1. cubic CaRh4In (#216): DFT-r2SCAN reflectivity for light of wavelength 450 nm 66 %, reflectivity for light of wavelength 550 nm 68 %, reflectivity for light of wavelength 633 nm 71 %, reflectivity for light of wavelength 650 nm 71 %
2. hexagonal BaPd5 (#191): DFT-r2SCAN reflectivity for light of wavelength 450 nm 55 %, reflectivity for light of wavelength 550 nm 53 %, reflectivity for light of wavelength 633 nm 60 %, reflectivity for light of wavelength 650 nm 61 %
3. MgTaN2 (P4/mmm): DFT-r2SCAN reflectivity for light of wavelength 450 nm 12 %, reflectivity for light of wavelength 550 nm 58 %, reflectivity for light of wavelength 633 nm 81 %, reflectivity for light of wavelength 650 nm 85 %
4. cubic CaNi7O12 (#204): r2SCAN+U reflectivity for light of wavelength 450 nm 36 %, reflectivity for light of wavelength 550 nm 27 %, reflectivity for light of wavelength 633 nm 36 %, reflectivity for light of wavelength 650 nm 37 %
5. CaIn3Sn (Cmcm): DFT-r2SCAN reflectivity for light of wavelength 450 nm 74 %, reflectivity for light of wavelength 550 nm 72 %, reflectivity for light of wavelength 633 nm 70 %, reflectivity for light of wavelength 650 nm 70 %
6. hexagonal AgGa6Al2 (#187): DFT-r2SCAN reflectivity for light of wavelength 450 nm 93 %, reflectivity for light of wavelength 550 nm 93 %, reflectivity for light of wavelength 633 nm 93 %, reflectivity for light of wavelength 650 nm 93 %
7. rhombohedral La4Mg3Sn (#166): DFT-r2SCAN reflectivity for light of wavelength 450 nm 56 %, reflectivity for light of wavelength 550 nm 55 %, reflectivity for light of wavelength 633 nm 56 %, reflectivity for light of wavelength 650 nm 57 %
8. tetragonal Mg5Si3 (#140): DFT-r2SCAN reflectivity for light of wavelength 450 nm 63 %, reflectivity for light of wavelength 550 nm 55 %, reflectivity for light of wavelength 633 nm 56 %, reflectivity for light of wavelength 650 nm 56 %
9. tetragonal MgPt7Sb2 (#139): DFT-r2SCAN reflectivity for light of wavelength 450 nm 61 %, reflectivity for light of wavelength 550 nm 63 %, reflectivity for light of wavelength 633 nm 66 %, reflectivity for light of wavelength 650 nm 66 %
10. C15 titanium diberyllide: DFT-r2SCAN reflectivity for light of wavelength 450 nm 51 %, reflectivity for light of wavelength 550 nm 55 %, reflectivity for light of wavelength 633 nm 56 %, reflectivity for light of wavelength 650 nm 55 %
11. Zn11In (I41/amd): DFT-r2SCAN reflectivity for light of wavelength 450 nm 83 %, reflectivity for light of wavelength 550 nm 83 %, reflectivity for light of wavelength 633 nm 83 %, reflectivity for light of wavelength 650 nm 82 %
12. tetragonal ScRuRhSi2 (#119): DFT-r2SCAN reflectivity for light of wavelength 450 nm 42 %, reflectivity for light of wavelength 550 nm 50 %, reflectivity for light of wavelength 633 nm 53 %, reflectivity for light of wavelength 650 nm 51 %